Computed values

At the HSE06 level, Sr2GaTaO6 (P4/mbm) (remark: doubtful: it includes the strain energy of another functional's geometry) shows an energy relative to the I4/m order of 28.04 meV/atom. At the PW91 level, Ba2ZrSnO6 (P4/mmm) (P4/mmm order with 67% unlike pairs) (remark: doubtful: it includes the strain energy of another functional's geometry) shows an energy relative to the I4/m order of 7.989 meV/atom. According to LDA, Sr2NiWO6 (P4/mcc) (remark: not the ground state; doubtful: it includes the strain energy of another functional's geometry) has an energy relative to the I4/m order of 78.53 meV/atom. According to LDA, Sr2ZrSnO6 (P4/mcc) (remark: doubtful: it includes the strain energy of another functional's geometry) has an energy relative to the I4/m order of 8.016 meV/atom.